Computed values

We ran r2SCAN meta-GGA on (100) cleavage with Sn replacing Mo atoms at the fracture plane in molybdenum (Mo) (space group Im-3m, cubic) (2.52 Sn per nm² or 1 per 4 primitive cells of the plane, neutral cell, cut between atomic planes 1.58 Å apart) (remark: not checked against measurements; r2SCAN probably overstates the clean faces' magnetism) and found that its change in unrelaxed cleavage energy per Sn atom with respect to the pristine crystal is -2.80 eV, its critical cleavage stress σ_c for rigid separation is 37.2 GPa and its relative change in maximum cleavage stress compared with the pristine crystal is -13.2 %.